Calculated properties

According to r2SCAN meta-GGA, orthorhombic Y2Ag3Al5 in Ibam has a volume of 20 Å3/atom.
According to r²SCAN+rVV10, monoclinic AuSn4Te2Se in P2/m has a Re ε_r at 633 nm wavelength of -10 and an imaginary part of the dielectric function at 633 nm of 30.
At the r2SCAN meta-GGA level, orthorhombic TiRhAs in Pnma shows a V_zz(As) of 2.54 ×10²¹ V/m², a η of the EFG at As of 0.42, a size of the As NMR quadrupolar coupling C_Q of 19.1 MHz and a highest nuclear quadrupole resonance frequency of arsenic of 9.81 MHz.
According to r²SCAN + spin-orbit coupling, cubic Na6BaI8 in Fm-3m has a SOC-induced valence-band spin splitting of 0.00 meV, a valence-band spin-splitting strength α_v of 0.00 eV Å, a spin-splitting energy ΔE (CB) of 0.00 meV and a spin-splitting coefficient α_CB of 0.00 eV Å.